* La substituting for Ni in amorphous Ni50Zr50, arithmetic mean over sites: PBEsol on r²SCAN geometries (remark: not checked against measurements; a learned potential made the glass; only 1 site gave a value; sites were chosen for an easy hop of the host's atom) barrier to hop into a neighbouring Ni vacancy 0.15 eV